Calculated properties

DFT (r2SCAN) run on tetragonal dihafnium silicide (Hf₂Si) (I4/mcm, no. 140) finished: intermediate principal plasma energy normalized to the largest = 0.57, total solar absorptance of a smooth, flat surface = 47 %, luminous transmittance in daylight (10 nm film) = 26 %, LSPR quality factor −ε′/ε″ (λ = 633 nm) = 0.00, reflectance R at λ = 633 nm = 49 %, reflectance contrast between polarisations at 633 nm = 2 points
DFT (r2SCAN) run on tetragonal MoGeSi (I4mm, no. 107) finished: intermediate principal plasma energy normalized to the largest = 0.83, total solar absorptance of a smooth, flat surface = 52 %, luminous transmittance in daylight (200 nm film) = 0.00 %, LSPR quality factor −ε′/ε″ (λ = 555 nm) = 0.00, reflectance R at λ = 555 nm = 55 %, reflectance contrast between polarisations at 555 nm = 12 points